Computed values

crystal & system & method & remark & result \\
\hline
amorphous Al2O3 with 7.2 OH per nm² & reaction OH* + ethanedithiol → C2H5S2* + H2O (ethanedithiol = 1,2-ethanedithiol), 1.11 nm² cell, gas at 10 Pa & transition-state theory on optB88-vdW//r2SCAN+rVV10 & not checked against measurements; one patch of a glass that a learned potential made; the slab has a lower form & Arrhenius activation energy of desorption of the gaseous product (250 °C) 0.46 eV; log10 of the rate constant of desorption of the gaseous product in s⁻¹ (250 °C) 12.5 \\
amorphous HfO$_2$ with 6.7 OH/nm² & reaction OH* + BuNH2 → C4H10N* + H2O (BuNH2 = butylamine), 1.19 nm² cell, gas at 10 Pa & transition-state theory on rev-vdW-DF2//r2SCAN+rVV10 & not checked against measurements; one patch of a glass that a learned potential made & Arrhenius activation energy of desorption of the gaseous product (250 °C) 0.76 eV; log10 of the rate constant of desorption of the gaseous product in s⁻¹ (250 °C) 9.4 \\
amorphous Ta$_2$O$_5$ with 4.7 OH/nm² & reaction [C2H5O]* + HfCl4 → Cl* + [C2H5O]HfCl3 at a full inhibitor layer of ethanol (bound by EtOH + OH* → C2H5O* + H2O; 4.7 per nm²), 1.27 nm² cell, gas at 10 Pa & transition-state theory on rev-vdW-DF2//r2SCAN+rVV10 & not checked against measurements; in the adsorbed product the ligand only bridges to the surface; one patch of a glass that a learned potential made; the slab has a lower form; with estimated vibrations & Arrhenius activation energy of desorption of the gaseous product (250 °C) 0.98 eV; log10 of the rate constant of desorption of the gaseous product in s⁻¹ (250 °C) 9.8 \\
methylated amorphous SiO2 (a model of SiOCH), with 2.8 Si-CH3 and 1.4 OH per nm² & reaction O-H* + EtI → O-C2H5* + HI (EtI = iodoethane), 1.45 nm² cell, gas at 10 Pa & transition-state theory on optB88-vdW//r2SCAN+rVV10 & not checked against measurements; one patch of a glass that a learned potential made; the slab may have a lower form & Arrhenius activation energy of desorption of the gaseous product (250 °C) 0.25 eV; log10 of the rate constant of desorption of the gaseous product in s⁻¹ (250 °C) 12.7 \\
Si(110), with one H on each top Si atom & reaction Si-H* + SiH3Cl → Si-Cl* + SiH4, 1.25 nm² cell, gas at 10 Pa & transition-state theory on r2SCAN+rVV10 & not checked against measurements & Arrhenius activation energy of desorption of the gaseous product (250 °C) 0.00 eV; log10 of the prefactor of desorption of the gaseous product in s⁻¹ (250 °C) 12.7; log10 of the rate constant of desorption of the gaseous product in s⁻¹ (250 °C) 12.6 \\
amorphous MoO$_3$ surface bearing 4.1 OH groups per square nanometer, a model of the native oxide on Mo metal & reaction O-H* + Hf(NMe2)4 → O-Hf(NMe2)3* + HNMe2 (Hf(NMe2)4 = tetrakis(dimethylamido)hafnium), 1.46 nm² cell, gas at 10 Pa & transition-state theory on optB88-vdW//r2SCAN+rVV10 & not checked against measurements; a structure isn't fully relaxed; an upper limit; its electronic state is in doubt; one patch of a glass that a learned potential made; the path was followed in a higher electronic state & Arrhenius activation energy of desorption of the gaseous product (250 °C) 1.28 eV; log10 of the rate constant of desorption of the gaseous product in s⁻¹ (250 °C) 6.4 \\
amorphous Si$_2$N$_2$O surface terminated with 1.7 NH$_2$, 3.4 OH and 3.4 NH groups per nm² & reaction N-H* + PCl3 → N-PCl2* + HCl, 1.18 nm² cell, gas at 10 Pa & transition-state theory on rev-vdW-DF2//r2SCAN+rVV10 & not checked against measurements; its edge-sharing tetrahedra may be unusually reactive; one patch of a glass that a learned potential made; the adsorbed by-product has given its proton to another atom; the slab has a lower form & Arrhenius activation energy of desorption of the gaseous product (250 °C) 0.59 eV; log10 of the rate constant of desorption of the gaseous product in s⁻¹ (250 °C) 10.8 \\
amorphous TiO$_2$ with 4.1 OH/nm² & reaction O-H* + Ru(EtCp)(NC4H4) → O-Ru(EtCp)* + pyrrole (Ru(EtCp)(NC4H4) = (ethylcyclopentadienyl)(pyrrolyl)ruthenium), 1.46 nm² cell, gas at 10 Pa & transition-state theory on rev-vdW-DF2//r2SCAN+rVV10 & not checked against measurements; one patch of a glass that a learned potential made; with estimated vibrations & Arrhenius activation energy of desorption of the gaseous product (250 °C) 0.74 eV; log10 of the rate constant of desorption of the gaseous product in s⁻¹ (250 °C) 9.1 \\
NH$_2$/NH-terminated amorphous Si$_3$N$_4$ (4.3 NH$_2$/nm², 4.3 NH/nm²) & reaction Mo(CO)6 → Mo(CO)5* + CO, 1.16 nm² cell, gas at 10 Pa & transition-state theory on rev-vdW-DF2//r2SCAN+rVV10 & not checked against measurements; its edge-sharing tetrahedra may be unusually reactive; one patch of a glass that a learned potential made; the slab has a lower form & Arrhenius activation energy of desorption of the gaseous product (250 °C) 0.20 eV; log10 of the rate constant of desorption of the gaseous product in s⁻¹ (250 °C) 12.5 \\
TiN(111), with a full layer of O in the places of the next N, and H on one O in three & reaction OH* + Hacac → acac* + H2O (Hacac = acetylacetone (enol)), 0.93 nm² cell, gas at 10 Pa & transition-state theory on rev-vdW-DF2//r2SCAN+rVV10 & not checked against measurements & Arrhenius activation energy of desorption of the gaseous product (250 °C) 0.67 eV; log10 of the rate constant of desorption of the gaseous product in s⁻¹ (250 °C) 9.3 \\
OH-terminated wurtzite ZnO(0001) with a bridging hydroxyl density of 5.6 nm⁻² & reaction OH* + aniline → NHPh* + H2O, 1.08 nm² cell, gas at 10 Pa & transition-state theory on ωB97M-V//r2SCAN+rVV10 & not checked against measurements; the polar slab has an unscreened field & Arrhenius activation energy of desorption of the gaseous product (250 °C) 0.90 eV; log10 of the rate constant of desorption of the gaseous product in s⁻¹ (250 °C) 7.8 \\
bare Ru(0001) & reaction C4H9S* + H2 → BuSH + H* at a full inhibitor layer of butanethiol (bound by BuSH → C4H9S* + ½ H2; 5.7 per nm²), 1.57 nm² cell, gas at 10 Pa & transition-state theory on optB88-vdW//r2SCAN+rVV10 & r2SCAN+rVV10 missed its lab check on layers' densities and losses & Arrhenius activation energy of desorption of the gaseous product (250 °C) 1.01 eV; log10 of the rate constant of desorption of the gaseous product in s⁻¹ (250 °C) 9.3 \\
hydroxylated hexagonal La$_2$O$_3$(0001) slab with a surface OH concentration of 10.0 nm⁻² & reaction O-H* + SiMe3(NMe2) → O-SiMe3* + HNMe2 (SiMe3(NMe2) = (dimethylamino)trimethylsilane), 1.20 nm² cell, gas at 10 Pa & transition-state theory on ωB97M-V//r2SCAN+rVV10 & not checked against measurements; the slab has a lower form; the surface has many forms, and lower ones may exist & Arrhenius activation energy of desorption of the gaseous product (250 °C) 0.54 eV; log10 of the rate constant of desorption of the gaseous product in s⁻¹ (250 °C) 11.1 \\
hydroxylated m-ZrO$_2$($\bar{1}$11) surface (4.5 bridging OH/nm²) & reaction [C4H10O3P]H* + Hf(NMe2)4 → [C4H10O3P]Hf(NMe2)3* + HNMe2 (Hf(NMe2)4 = tetrakis(dimethylamido)hafnium) at a full inhibitor layer of butylphosphonic acid (bound by BuPO3H2 + OH* → PC4H10O3* + H2O; 4.5 per nm²), 1.33 nm² cell, gas at 10 Pa & transition-state theory on optB88-vdW//r2SCAN+rVV10 & not checked against measurements; a product has no bond to the surface, and might desorb; other bonds change too; the reference layer relaxed to a lower form; the separated products may be too high; with estimated vibrations & Arrhenius activation energy of desorption of the gaseous product (250 °C) 0.69 eV; log10 of the rate constant of desorption of the gaseous product in s⁻¹ (250 °C) 10.3 \\
a-WO$_3$ with 4.1 OH/nm² (W native oxide model) & reaction O-H* + MoCl5 → O-MoCl4* + HCl, 1.46 nm² cell, gas at 10 Pa & transition-state theory on optB88-vdW//r2SCAN+rVV10 & not checked against measurements; one patch of a glass that a learned potential made & Arrhenius activation energy of desorption of the gaseous product (250 °C) 0.33 eV; log10 of the rate constant of desorption of the gaseous product in s⁻¹ (250 °C) 11.7 \\
Cu$_2$O(100) with 5.6 bridging OH per 100 Å² (model for the native oxide on copper) & reaction Ru(tmm)(CO)3 → Ru(tmm)(CO)2* + CO (Ru(tmm)(CO)3 = tricarbonyl(trimethylenemethane)ruthenium) at a full inhibitor layer of bis(dimethylamino)dimethylsilane (bound by SiMe2(NMe2)2 + H* → SiC4H12N* + C2H7N; 1.4 per nm²), less one molecule per cell,, 1.43 nm² cell, gas at 10 Pa & transition-state theory on optB88-vdW//r2SCAN+rVV10 & not checked against measurements; with estimated vibrations & Arrhenius activation energy of desorption of the gaseous product (250 °C) 0.31 eV; log10 of the rate constant of desorption of the gaseous product in s⁻¹ (250 °C) 12.8 \\
Co (0001), bare & reaction C6H17N2Si* + H2 → SiMe2(NMe2)2 + H* at a full inhibitor layer of bis(dimethylamino)dimethylsilane (bound by SiMe2(NMe2)2 → SiC6H17N2* + ½ H2; 0.7 per nm²), 1.47 nm² cell, gas at 10 Pa & transition-state theory on r2SCAN+rVV10 & this method missed its lab check on layers' densities and losses & Arrhenius activation energy of desorption of the gaseous product (250 °C) 1.44 eV; log10 of the prefactor of desorption of the gaseous product in s⁻¹ (250 °C) 20.6; log10 of the rate constant of desorption of the gaseous product in s⁻¹ (250 °C) 6.7 \\
AlN(0001) with θ(NH$_2$) = 0.75 and θ(NH$_3$) = 0.25 per top-layer Al atom & reaction Ru(C6H6)(chd) → Ru(C6H6)* + chd (Ru(C6H6)(chd) = (benzene)(1,3-cyclohexadiene)ruthenium), 1.00 nm² cell, gas at 10 Pa & transition-state theory on HSE06-D3(BJ)//r2SCAN+rVV10 & not checked against measurements; the polar slab has an unscreened field & Arrhenius activation energy of desorption of the gaseous product (250 °C) 0.59 eV; log10 of the rate constant of desorption of the gaseous product in s⁻¹ (250 °C) 10.7 \\